First-principles data

At the r2SCAN level, 90° Shockley partials in cubic aluminum arsenide (F-43m) (Burgers vector 1/6⟨112⟩, line along ⟨110⟩, glide plane (111), core structure: glide set, with the single-period reconstruction, dipole array with cores 20 Å apart) (remark: not checked against measurements; the cell has little or no gap, so it may not be converged) shows a θ_min at the Al core of 95 ° and a θ_max at the Al core of 135 °.
At the r2SCAN level, the 90° Shockley partial on (0001) in hexagonal aluminum nitride (P6_3mc) (Burgers vector b = 1/3⟨1-100⟩, dislocation line ∥ ⟨11-20⟩, glide plane (0001), most stable core found, periodic dipole array, core–core distance 14 Å) (remark: not checked against measurements) shows a θ_min at the Al core of 61 °, a θ_max at the Al core of 137 °, a lower bound of the signed atomic volume change (Voronoi, vs. bulk) at the aluminum core of -4.7 % and a max. ΔV/V_bulk of the atomic Voronoi cells at the Al core of 19.9 %.